Hf5Si3 on top of GaN(000-1) by r2SCAN with HSE06 band edges (remark: this method failed its lab check) → Schottky barrier Φ_n -0.03 eV, Schottky barrier Φ_p 3.18 eV